{"compound": "orthorhombic RuCoAl", "space_group": "Cmcm", "system": "biaxial ε∥ = +1.6%, (001) plane", "method": "LDA", "magnetic moment [μB/atom]": 0.6}
{"compound": "tetragonal samarium oxide bromide", "space_group": "P4/nmm", "method": "GGA-PBEsol", "magnetic moment [μB/atom]": 1.7}
{"compound": "tetragonal Ti₂FeIr₂PdAl₂", "space_group": "P4̄m2", "system": "biaxial ε∥ = +2%, (001) plane", "method": "HSE12s", "magnetic moment [μB/atom]": 0.2}
{"compound": "HfTi3Zn2", "space_group": "P-3m1", "method": "r²SCAN", "remark": "doubtful", "magnetic moment [μB/atom]": 0.7}
{"compound": "rhombohedral FeCo₃", "space_group": "R3̄m", "method": "r²SCAN", "magnetic moment [μB/atom]": 2.1}
{"compound": "monoclinic HgMn₃S₂Te₂", "space_group": "Cm", "method": "TASK", "magnetic moment [μB/atom]": 0.0}
{"compound": "monoclinic Mg₂LaGdSc₄Pt₄", "space_group": "C2/m", "method": "r²SCAN", "magnetic moment [μB/atom]": 0.6}
{"compound": "cubic ScFe₂In", "space_group": "Fm3̄m", "method": "GGA-PBEsol", "magnetic moment [μB/atom]": 0.8}
{"compound": "tetragonal TiNiCo₅", "space_group": "P4/mmm", "method": "AM05", "magnetic moment [μB/atom]": 1.1}
{"compound": "cubic Ni₂AuAg", "space_group": "Fm3̄m", "method": "r²SCAN", "magnetic moment [μB/atom]": 0.2}
{"compound": "cubic Co₂FeAl", "space_group": "Fm3̄m", "system": "biaxial ε∥ = -1%, (001) plane", "method": "r2SCAN+rVV10", "magnetic moment [μB/atom]": 1.3, "expt.": "unstrained Co2FeAl (L2_1, Fm-3m): saturation moment per atom 1.32 μB (4 K)"}
{"compound": "CaRh2O6", "space_group": "P-31m", "method": "HSE", "magnetic moment [μB/atom]": 0.4}
{"compound": "H4CuO2Br2", "space_group": "C2/m", "method": "HLE16", "remark": "not the ground state", "magnetic moment [μB/atom]": 0.1}
{"compound": "Ag2NiSn", "space_group": "P4/mmm", "system": "on the lattice of Cu2NiSn", "method": "BLYP", "magnetic moment [μB/atom]": 0.0}
{"compound": "rhombohedral Na₃VH₆", "space_group": "R3̄", "method": "revTPSS", "magnetic moment [μB/atom]": 0.2}
{"compound": "monoclinic Fe₂O₅", "space_group": "C2/m", "system": "lattice fixed to that of Ru₂O₅", "method": "HSE03", "magnetic moment [μB/atom]": 1.1}